Simulation summary

| Formula | Symmetry | Case | Theory | Remark | Result | experimental value |
|---|---|---|---|---|---|---|
| molybdenum(VI) oxide | - | nanosheet, in-plane uniaxial ε = -0.5%, ⊥ shortest lattice translation | DFT (PBE) | - | ΔE vs. the undeformed cell 0.183 meV/atom; 2D uniaxial stress σ (positive in tension) -0.448 N/m | - |
| CoNiSn | P3m1 | - | vdW-DF | - | magnetic moment 0.20 μB per atom | - |
| Nb3AsP2 | C2 | under biaxial strain of +0.8% in the (100) plane | PET-OMAD-S (machine-learned potential) | - | volume 16.3 Å3/atom | - |
| ThCr2Si2-type LaCo2P2 | I4/mmm | - | SevenNet-l3i5 (machine-learned potential) | - | volume 16.0 Å3/atom | - |
| ferrous iodide | - | nanosheet, in-plane ε_xx = ε_yy = +1.2% | DFT (PBE) | - | magnetic moment 1.33 μB per atom | - |
| molybdenum ditelluride | - | nanosheet, in-plane ε_xx = ε_yy = +0.5% | MS2 | - | E_vac − E_VBM 5.02 eV | - |
| 2H-SnS2 | P-3m1 | at 6 GPa | DFT-LDA | doubtful | one-third of the trace of the high-frequency dielectric tensor 11.38 | SnS2 (P-3m1) at ambient pressure: electronic permittivity 5.7 (along c, infrared reflectivity) |
| ordered Ge0.5Si0.5O2 | Cmmm | (001) biaxial strain, ε_∥ = +3%, ε_⊥ = 0 | DFT (PBEsol) | - | average nearest-neighbor distance 1.839 Å; smallest first-neighbour distance of oxygen 1.807 Å; maximum distance from O to its first-shell neighbors 2.005 Å | - |
| CsS2O6 | Fd-3m | - | r2SCAN meta-GGA | - | volume 11.0 Å3/atom | - |
| LaScAl2O6 | I-42m | - | revTPSS | - | volume 10.2 Å3/atom | - |
| ordered In1.5Al0.5BN3 | P31m | - | DFT (PBE) | - | electron effective mass 0.15 mₑ | - |
| hcp La | P63/mmc | -0.8% biaxial strain in the (0001) plane | DFT (PBEsol) | without LO-TO splitting | highest Γ-point phonon frequency 82 cm-1 | - |